hybrid DFT (HSE06) predicts that germanium on the aluminum site neighboring silicon on the aluminum site in alpha-Al$_{2}$O$_{3}$ (charge -1, spin 1/2, about C3 symmetry, nucleus: Al with 6 O at 1.81 to 1.99 Å, 4.09 Å from the atom with the most spin, mean of 3 alike) (remark: this charge is never the stable one; the isotropic part lacks core polarization) has an isotropic ²⁷Al hyperfine coupling a of 1.94 MHz and an axial ²⁷Al hyperfine coupling b (A∥ = a + 2b) of 0.31 MHz.
PBEsol on HSE06 geometries gives gallium on the aluminum site neighboring magnesium on the aluminum site in wurtzite AlN (charge 0, spin 1/2, about Cs symmetry, nucleus: Al with 4 N at 1.88 to 1.89 Å, 2.89 Å from the atom with the most spin) (remark: the isotropic part lacks core polarization) an isotropic ²⁷Al hyperfine coupling a of 0.77 MHz and an axial ²⁷Al hyperfine coupling b (A∥ = a + 2b) of 0.32 MHz.